DFT results

compound; symmetry; case; method; remark; result
MgLa2Zn4Si3; P-4m2; -; LDA+SOC; -; electronic DOS in a window of about ±0.4 eV centered on the Fermi energy 0.354 states/eV per atom
tetragonal Mn₂Fe₄Ga₂C; P4/mmm; point defect Pb_Ga, dopant: Pb, 12.5%; PBEsol; -; "electronic DOS in a window of about ±0.4 eV centered on the Fermi energy 0.751 states/eV per atom; spin polarisation near the Fermi level -36.51 %; M_tot per cell 47.1 μB; largest atomic spin magnetic moment 2.307 μB"
tetragonal SrPt₂CuGa; I4̄m2; point defect Ag_Cu, 1/5 substitution; r2SCAN+D3(BJ)+SOC; -; electronic DOS in a window of about ±0.4 eV centered on the Fermi energy 0.414 states/eV per atom
monoclinic ordered ScTe₀.₇₅S₂.₂₅; Cm; -; LDA; -; electronic DOS in a window of about ±0.4 eV centered on the Fermi energy 0.199 states/eV per atom
hexagonal Ca₂Cu₃Al; P6₃/mmc; -; r2SCAN+D4; -; electronic DOS in a window of about ±0.4 eV centered on the Fermi energy 0.450 states/eV per atom
tetragonal Hf₂PdNi₃Al₂; P4̄m2; point defect Fe_Ni (site 2 of 3), 1/12 substitution; r2SCAN+rVV10; -; electronic DOS in a window of about ±0.4 eV centered on the Fermi energy 0.590 states/eV per atom
orthorhombic HfNb₂TiO₈; Imm2; -; r2SCAN+rVV10; -; electronic DOS in a window of about ±0.4 eV centered on the Fermi energy 0.563 states/eV per atom
SrPd6Si4; P-6m2; -; r2SCAN+SOC; -; electronic DOS in a window of about ±0.4 eV centered on the Fermi energy 0.359 states/eV per atom
trigonal Y₆RuIn₂; P31m; point defect Cd_In, 1/6 substitution; TM; -; electronic DOS in a window of about ±0.4 eV centered on the Fermi energy 1.234 states/eV per atom
tetragonal CaLa₂CBi; P4/mmm; neutral point defect V_Bi, 30-atom simulation cell; PBEsol; -; electronic DOS in a window of about ±0.4 eV centered on the Fermi energy 0.685 states/eV per atom
trigonal Si₅C₃; P3m1; neutral point defect Si_C (site 2 of 3), 32-atom simulation cell; r2SCAN; -; electronic DOS in a window of about ±0.4 eV centered on the Fermi energy 0.129 states/eV per atom
Sn3Si4C3; P1; Ge substituting for C (site 3 of 3), 1 in 9; LDA; -; electronic DOS in a window of about ±0.4 eV centered on the Fermi energy 0.161 states/eV per atom
monoclinic Sn₃Ge₇Si₂; C2; -; r2SCAN+SOC; -; electronic DOS in a window of about ±0.4 eV centered on the Fermi energy 0.047 states/eV per atom
CsLiHgF6; P312; neutral F interstitial, 27-atom cell; HSE12s; doubtful: the cells may differ in a second way, such as a distortion that only some of them made, so their differences needn't come from the stated change; electronic DOS in a window of about ±0.4 eV centered on the Fermi energy 0.292 states/eV per atom
tetragonal RhCo₈S₈; I4/mmm; point defect P_S (5-fold site), 1/16 substitution; HSE06; -; electronic DOS in a window of about ±0.4 eV centered on the Fermi energy 0.281 states/eV per atom
monoclinic Sr₂LaCu₉; C2/m; neutral point defect V_Cu (site 1 of 3), 36-atom simulation cell; PBEsol; -; electronic DOS in a window of about ±0.4 eV centered on the Fermi energy 0.547 states/eV per atom
Ir4Ag2Rh; Cmcm; -; BEEF-vdW; -; electronic DOS in a window of about ±0.4 eV centered on the Fermi energy 1.078 states/eV per atom
InSb-IV; Cmcm; point defect Cu_In (site 2 of 2), 1/12 substitution; SG4; -; electronic DOS in a window of about ±0.4 eV centered on the Fermi energy 0.399 states/eV per atom
rhombohedral Mg₂ZrNi₉; R3̄m; -; vdW-DF2; -; electronic DOS in a window of about ±0.4 eV centered on the Fermi energy 0.991 states/eV per atom
Cu2Sb-type MnAlGe; -; point defect Co_Al, dopant: Co, 25%; PBEsol; -; "electronic DOS in a window of about ±0.4 eV centered on the Fermi energy 0.568 states/eV per atom; spin polarisation near the Fermi level -18.87 %; M_tot per cell 9.148 μB; largest atomic spin magnetic moment 1.962 μB"
tetragonal La₄Ge₂As; I4̄2d; point defect Si_As, 1/4 substitution; r2SCAN+SOC; -; electronic DOS in a window of about ±0.4 eV centered on the Fermi energy 0.672 states/eV per atom
monoclinic CaPd₆Sn₆; C2/m; -; r2SCAN+SOC; -; electronic DOS in a window of about ±0.4 eV centered on the Fermi energy 0.398 states/eV per atom
rhombohedral MoAl₅; R32; -; HSE06; -; electronic DOS in a window of about ±0.4 eV centered on the Fermi energy 0.236 states/eV per atom
monoclinic Sr₃In₁₁; C2/m; -; rMS-RPBEl; -; electronic DOS in a window of about ±0.4 eV centered on the Fermi energy 0.372 states/eV per atom
tetragonal Ir₄CuGa₃; I4/mmm; neutral point defect V_Cu, 32-atom simulation cell; PBEsol; -; electronic DOS in a window of about ±0.4 eV centered on the Fermi energy 0.427 states/eV per atom
orthorhombic La₂Pd₃AuAs₄; C222; point defect Y_La, 1/6 substitution; HSE06; -; electronic DOS in a window of about ±0.4 eV centered on the Fermi energy 0.287 states/eV per atom
cubic Cs₂NaTiF₆; Fm3̄m; neutral point defect V_Cs, 30-atom simulation cell; r2SCAN; -; "electronic DOS in a window of about ±0.4 eV centered on the Fermi energy 0.160 states/eV per atom; spin polarisation near the Fermi level 99.76 %; M_tot per cell 2.001 μB; largest atomic spin magnetic moment 0.746 μB"
trigonal TiSnPt₂Se₈; P3m1; -; BEEF-vdW; -; electronic DOS in a window of about ±0.4 eV centered on the Fermi energy 0.239 states/eV per atom
tetragonal CuO; P4₂/mmc; point defect Ag_Cu, 1/16 substitution; HISS; doubtful: the cells may differ in a second way, such as a distortion that only some of them made, so their differences needn't come from the stated change; electronic DOS in a window of about ±0.4 eV centered on the Fermi energy 0.206 states/eV per atom
Bi2Pd; Pa-3; Sn substituting for Bi, 1 in 16; rev-vdW-DF2; -; electronic DOS in a window of about ±0.4 eV centered on the Fermi energy 0.478 states/eV per atom
SrCa3Zn2; P4mm; Al substituting for Zn (next to 4 Ca and 4 Sr), 1 in 8; r2SCAN+D3(BJ)-ATM+SOC; -; electronic DOS in a window of about ±0.4 eV centered on the Fermi energy 0.755 states/eV per atom
rhombohedral MoIr₃O₈; R3̄; neutral point defect V_O (next to 2 Ir and 1 Mo), 24-atom simulation cell; LDA; -; electronic DOS in a window of about ±0.4 eV centered on the Fermi energy 0.401 states/eV per atom